CeMo2CSi2 [P4/mmm, No. 123], Al on the Si site, 1-in-8 replacement by r²SCAN => DOS near EF (about ±0.4 eV) 1.174 states/eV per atom
HfTi4N4 [I4/m], neutral Ti interstitial, 36-atom cell by WC => DOS near EF (about ±0.4 eV) 0.487 states/eV per atom
Y9Al3N2 [P-3m1, No. 164], neutral Y-site vacancy (13-fold site), supercell of 28 atoms by r²SCAN => DOS near EF (about ±0.4 eV) 0.611 states/eV per atom
Al3B2As5 [R3m], (11-20) surface, 5.6 Å film by PBEsol (remark: doubtful: the cell isn't fully relaxed) => surface formation energy 0.6 J/m^2
Y3TaO7 [Cmcm, No. 63], La on the Y site (8-fold site), 1-in-12 replacement by r²SCAN => a 7.445 Å, unit cell dimension b 10.51 Å, unit-cell edge length c 7.497 Å, average bond length at the dopant site (8 nearest neighbors) 2.547 Å, change in average atomic volume 1.131 %
ZnCd4SeSTe3 [Cm, No. 8] by Stillinger-Weber (force field) => Voigt–Reuss–Hill shear modulus 24.32 GPa, Hill-averaged Young's modulus 62.94 GPa, highest Γ-point phonon frequency of the simulation cell 391.2 cm^-1, energy of mixing ΔE_mix (reference states: ZnCd4Se2Te3 and ZnCd4S2Te3, both in space group Cm) 1.558 meV atom⁻¹, ν_VRH 0.294, polycrystalline longitudinal sound velocity 3.827 km s⁻¹
Sc2IrCo(110) surface [Fm-3m, No. 225], 11.1 Å thick film by optB88-vdW => DOS near EF (about ±0.2 eV) 0.813 states/eV per atom, DOS spin polarization near EF -17.44 %, maximum site-projected spin moment 0.545 μB
MgZnGa [P-6m2, No. 187] by PBEsol => DOS near EF (about ±0.2 eV) 0.321 states/eV per atom, average vF 11.77 10⁵ m/s, Voigt–Reuss–Hill shear modulus 20.32 GPa, Hill-averaged Young's modulus 54.83 GPa, C11 109.6 GPa, C12 57.89 GPa
CdHg11S12 [Pm, No. 6] by PBEsol => volume 25 Å^3/atom
Ir2Si [Pnma, No. 62], Li on the Si site, 1-in-8 replacement by r²SCAN+SOC (remark: doubtful: it includes the strain energy of another functional's geometry) => substitutional energy 1.1 eV
Ba2CaB2S6(100) surface [C2/m, No. 12], 9.9 Å thick film by r²SCAN => conduction band minimum below the vacuum level 1.9 eV
Ta3W4Mo2 [P-3m1, No. 164], neutral Mo-site vacancy, supercell of 36 atoms by PBEsol => DOS near EF (about ±0.4 eV) 0.629 states/eV per atom